Simulation summary

- Ga3Se2S [P3m1], (0001) in-plane biaxial strain of +0.75%: MS2 (remark: doubtful: the cell may not be fully relaxed) conduction-band effective mass 0.21 m0
- Pt4Mg2B [Cmmm], under 12 GPa: GGA-PBEsol cell volume per atom 13.9 Å^3/atom
- NiTiGeSi [Pmn2_1]: PBEsol+DMFT largest long-lived d-shell local moment in the paramagnetic state 0.019 μ_B, largest instantaneous d-shell moment m_inst 1.639 μ_B, QP mass enhancement 1.143
- InNi2CuSb [P3m1]: r²SCAN cell volume per atom 15.8 Å^3/atom
- Y2Ni4AlSi3 [P-4m2], -1.6% biaxial strain in the (001) plane: PBEsol+DMFT largest long-lived d-shell local moment in the paramagnetic state 0.089 μ_B, largest instantaneous d-shell moment m_inst 1.001 μ_B, QP mass enhancement 1.147
- MgTi4SiC2 [P-6m2]: GGA-PBEsol bulk modulus 129 GPa
- Ga2Ca2O5 [Ima2], uniaxial ε_[010] = +2.4%, ε⊥ = 0: GGA-PBEsol calculated Eg^dir 2.060 eV
- Ge4Si7C [Pm]: GGA-PBEsol heat of formation 0.16 eV per atom